We ran r²SCAN on monoclinic B2O5Th (space group C2/c, monoclinic) and found that its rms displacement of O along the a axis at 298 K is 0.102 angstrom, its u_rms(O) along b at 298 K is 0.125 angstrom and its root mean square atomic displacement (O, ∥ c, 298 K) is 0.116 angstrom.
When Cs2Sn3Sb2S10 (space group P21/c) is calculated with r²SCAN+rVV10, the rms displacement of Cs along the a axis at 298 K is 0.167 angstrom, the u_rms(Cs) along b at 298 K is 0.176 angstrom, the root mean square atomic displacement (Cs, ∥ c, 298 K) is 0.151 angstrom, the rms displacement of Sn along the a axis at 298 K is 0.134 angstrom, the u_rms(Sn) along b at 298 K is 0.130 angstrom and the root mean square atomic displacement (Sn, ∥ c, 298 K) is 0.127 angstrom.
We ran r²SCAN on orthorhombic EuGe2Ir (space group Cmcm, orthorhombic) and found that its rms displacement of Eu along the a axis at 298 K is 0.095 angstrom, its u_rms(Eu) along b at 298 K is 0.092 angstrom, its root mean square atomic displacement (Eu, ∥ c, 298 K) is 0.097 angstrom, its rms displacement of Ir along the a axis at 298 K is 0.091 angstrom, its u_rms(Ir) along b at 298 K is 0.080 angstrom and its root mean square atomic displacement (Ir, ∥ c, 298 K) is 0.091 angstrom.
We ran r²SCAN+U on rhombohedral MnO6PdSr2 (space group R-3, rhombohedral) and found that its root mean square atomic displacement (Sr, ∥ c, 298 K) is 0.077 angstrom, its root mean square atomic displacement (Sr, ⊥ c, 298 K) is 0.077 angstrom, its root mean square atomic displacement (Mn, ∥ c, 298 K) is 0.056 angstrom, its root mean square atomic displacement (Mn, ⊥ c, 298 K) is 0.057 angstrom, its root mean square atomic displacement (Pd, ∥ c, 298 K) is 0.050 angstrom and its root mean square atomic displacement (Pd, ⊥ c, 298 K) is 0.049 angstrom.
When YIn3S6 (space group P21/m) is calculated with r²SCAN, the rms displacement of S along the a axis at 298 K is 0.094 angstrom, the u_rms(S) along b at 298 K is 0.095 angstrom and the root mean square atomic displacement (S, ∥ c, 298 K) is 0.098 angstrom.
When orthorhombic yttrium oxyfluoride (YOF) (space group Pbca, orthorhombic) is calculated with r²SCAN, the rms displacement of Y along the a axis at 298 K is 0.063 angstrom, the u_rms(Y) along b at 298 K is 0.063 angstrom, the root mean square atomic displacement (Y, ∥ c, 298 K) is 0.064 angstrom, the rms displacement of O along the a axis at 298 K is 0.072 angstrom, the u_rms(O) along b at 298 K is 0.076 angstrom and the root mean square atomic displacement (O, ∥ c, 298 K) is 0.072 angstrom.
When KLaSiSe4 (space group P21) is calculated with r²SCAN+rVV10, the rms displacement of K along the a axis at 298 K is 0.184 angstrom, the u_rms(K) along b at 298 K is 0.191 angstrom, the root mean square atomic displacement (K, ∥ c, 298 K) is 0.136 angstrom, the rms displacement of La along the a axis at 298 K is 0.111 angstrom, the u_rms(La) along b at 298 K is 0.127 angstrom and the root mean square atomic displacement (La, ∥ c, 298 K) is 0.116 angstrom.
We ran r²SCAN+U on triclinic F2MgMnO8P2V (space group P-1, triclinic) and found that its rms displacement of O along the a axis at 298 K is 0.093 angstrom, its u_rms(O) along b at 298 K is 0.086 angstrom, its root mean square atomic displacement (O, ∥ c, 298 K) is 0.101 angstrom, its rms displacement of F along the a axis at 298 K is 0.109 angstrom, its u_rms(F) along b at 298 K is 0.093 angstrom and its root mean square atomic displacement (F, ∥ c, 298 K) is 0.091 angstrom.
We ran r²SCAN+rVV10 on LiGaI3 (space group P21/m) and found that its rms displacement of Li along the a axis at 298 K is 0.230 angstrom, its u_rms(Li) along b at 298 K is 0.269 angstrom, its root mean square atomic displacement (Li, ∥ c, 298 K) is 0.222 angstrom, its rms displacement of Ga along the a axis at 298 K is 0.142 angstrom, its u_rms(Ga) along b at 298 K is 0.146 angstrom and its root mean square atomic displacement (Ga, ∥ c, 298 K) is 0.133 angstrom.
We ran r²SCAN+U on orthorhombic CrF5Rb2 (space group Pnma, orthorhombic) and found that its rms displacement of F along the a axis at 298 K is 0.135 angstrom, its u_rms(F) along b at 298 K is 0.122 angstrom and its root mean square atomic displacement (F, ∥ c, 298 K) is 0.133 angstrom.
We ran r²SCAN on LiH3As2O7 (space group C2/m) and found that its rms displacement of As along the a axis at 298 K is 0.086 angstrom, its u_rms(As) along b at 298 K is 0.091 angstrom, its root mean square atomic displacement (As, ∥ c, 298 K) is 0.084 angstrom, its rms displacement of O along the a axis at 298 K is 0.116 angstrom, its u_rms(O) along b at 298 K is 0.111 angstrom and its root mean square atomic displacement (O, ∥ c, 298 K) is 0.109 angstrom.
When Rb2NaPaTe4 (space group P2/m) is calculated with r²SCAN+rVV10, the rms displacement of Pa along the a axis at 298 K is 0.109 angstrom, the u_rms(Pa) along b at 298 K is 0.093 angstrom, the root mean square atomic displacement (Pa, ∥ c, 298 K) is 0.103 angstrom, the rms displacement of Te along the a axis at 298 K is 0.127 angstrom, the u_rms(Te) along b at 298 K is 0.125 angstrom and the root mean square atomic displacement (Te, ∥ c, 298 K) is 0.122 angstrom.
We ran r²SCAN+U on olivine magnesium manganese silicate and found that its rms displacement of Si along the a axis at 298 K is 0.068 angstrom, its u_rms(Si) along b at 298 K is 0.065 angstrom, its root mean square atomic displacement (Si, ∥ c, 298 K) is 0.056 angstrom, its rms displacement of O along the a axis at 298 K is 0.082 angstrom, its u_rms(O) along b at 298 K is 0.077 angstrom and its root mean square atomic displacement (O, ∥ c, 298 K) is 0.071 angstrom.
When orthorhombic Al2F2O8P2Sr (space group P212121, orthorhombic) is calculated with r²SCAN, the rms displacement of Sr along the a axis at 298 K is 0.147 angstrom, the u_rms(Sr) along b at 298 K is 0.081 angstrom, the root mean square atomic displacement (Sr, ∥ c, 298 K) is 0.077 angstrom, the rms displacement of Al along the a axis at 298 K is 0.061 angstrom, the u_rms(Al) along b at 298 K is 0.063 angstrom and the root mean square atomic displacement (Al, ∥ c, 298 K) is 0.064 angstrom.
We ran r²SCAN on Cu2MgSnSe4 (space group P-42m) and found that its root mean square atomic displacement (Se, ∥ c, 298 K) is 0.105 angstrom and its root mean square atomic displacement (Se, ⊥ c, 298 K) is 0.109 angstrom.
We ran r²SCAN on rhombohedral O6RhRuSr2 (space group R-3, rhombohedral) and found that its root mean square atomic displacement (Sr, ∥ c, 298 K) is 0.085 angstrom, its root mean square atomic displacement (Sr, ⊥ c, 298 K) is 0.079 angstrom, its root mean square atomic displacement (Rh, ∥ c, 298 K) is 0.052 angstrom, its root mean square atomic displacement (Rh, ⊥ c, 298 K) is 0.051 angstrom, its root mean square atomic displacement (Ru, ∥ c, 298 K) is 0.052 angstrom and its root mean square atomic displacement (Ru, ⊥ c, 298 K) is 0.050 angstrom.